{"formula": "trigonal Mg2Al2S5", "sg": "No. 164", "xc": "HSE06+D3", "mean lattice thermal conductivity with one isotope of each element at 300 K by the Boltzmann equation in HSE06 [W/(m K)]": 12.10}
{"formula": "orthorhombic CuPS", "sg": "No. 62", "case": "temperature: 300", "xc": "HSE06", "mean lattice thermal conductivity with one isotope of each element at 300 K by the Boltzmann equation in HSE06 [W/(m K)]": 8.45, "share of the heat-carrying phonons' scattering that is by four-phonon collisions at 300 K by the Boltzmann equation in HSE06 [%]": 9.6, "free path beyond which half of the heat is carried at 300 K by the Boltzmann equation in HSE06 [nm]": 106.1}
{"formula": "trigonal AlSiSe3", "sg": "No. 162", "xc": "HSE06+D3", "mean lattice thermal conductivity with one isotope of each element at 300 K by the Boltzmann equation in HSE06 [W/(m K)]": 10.10}
{"formula": "LiHgVO4", "sg": "P-421m", "xc": "HSE06+D3", "mean lattice thermal conductivity with one isotope of each element at 300 K by the Boltzmann equation in HSE06 [W/(m K)]": 3.19, "share of the lattice thermal conductivity in HSE06 at 300 K that is left in grains of 50 nm [%]": 75.5}
{"formula": "tetragonal ZrOTe", "sg": "No. 129", "xc": "HSE06+D3", "mean lattice thermal conductivity with one isotope of each element at 300 K by the Boltzmann equation in HSE06 [W/(m K)]": 11.73}
{"formula": "monoclinic Ga2Si2O7", "sg": "No. 15", "case": "temperature: 300", "xc": "HSE06", "mean lattice thermal conductivity with one isotope of each element at 300 K by the Boltzmann equation in HSE06 [W/(m K)]": 13.13, "share of the heat-carrying phonons' scattering that is by four-phonon collisions at 300 K by the Boltzmann equation in HSE06 [%]": 8.0, "free path beyond which half of the heat is carried at 300 K by the Boltzmann equation in HSE06 [nm]": 116.0}
{"formula": "rhombohedral GaSiTe", "sg": "No. 166", "xc": "HSE06+D3", "mean lattice thermal conductivity with one isotope of each element at 300 K by the Boltzmann equation in HSE06 [W/(m K)]": 25.71}
{"formula": "alpha-V2O5", "sg": "Pmmn", "xc": "HSE06+D3", "mean lattice thermal conductivity with one isotope of each element at 300 K by the Boltzmann equation in HSE06 [W/(m K)]": 6.54, "rise in the lattice thermal conductivity in HSE06 at 300 K with one isotope of each element [%]": 0.15}